formula  system  functional  remark  quadrupole coupling C_Q of ¹⁷O [MHz]
glassy InGaZnO4  O atom (bonded to 2 In, 1 Ga and 1 Zn; 2.72 Å from the defect) at an O vacancy holding one H (charge -1; as H on metal; the missing O was bonded to 3 In and 1 Zn; nearest metals Zn at 1.6 Å, In at 2.0 Å, In at 2.3 Å, In at 2.5 Å and Ga at 3.6 Å)  HSE06 on r²SCAN geometries  such values missed their lab check; a learned potential made the glass; metals trap two of the electrons, and in HSE06 such forms are almost never as stable as charge +1  2.64